Computed values

## Ni(Me-amd)2 adsorbed on Al/Ni-terminated NiAl(110), Me-amd: N,N'-dimethylacetamidinate
r²SCAN+rVV10//rev-vdW-DF2 results
remark: the same calculation in rev-vdW-DF2 missed its lab check
adsorption energy (negative if bound): -3.45 eV
formation energy (against Ni(s), CH4(g), NH3(g) and H2(g)): 8.24 eV

## diamond cubic Si, hydrogen interstitial defect, defect charge +1, local symmetry D3d
RPBE at r²SCAN's lattice results
mean distance from H to 2 Si neighbours (for the defect's H, 64-site cell, one k-point): 1.588 Å